Calculated properties

Calculations on Fe_i in hexagonal AlTi2C (space group P63/mmc) with PBEsol on r2SCAN geometries yield an atomic magnetic moment of iron of 1.10 μ_B. Calculations on Fe_Ti in hexagonal Ti5Si3 (space group P63/mcm) (the lowest of the inequivalent sites) with optB86b-vdW on r2SCAN geometries yield an atomic magnetic moment of iron of 0.86 μ_B.